Computed values

compound	case	theory	calculated smallest direct gap [eV]	experimental value
magnesium oxide	+2.4% (001) biaxial strain	GW (G₀W₀@PBEsol)	6.494	unstrained MgO (Fm-3m): band gap = 7.77 eV